First-principles data

PBEsol predicts that the scandium monogermanide(101) surface [I41/amd, no. 141] (7.6 Å thick) has a surface energy of 1.54 J/m2.

PET-OMAD-S (machine-learned potential) predicts that the CsPdBr3(110) surface [C2/c, no. 15] (12.7 Å thick) has a surface energy of 0.09 J/m2.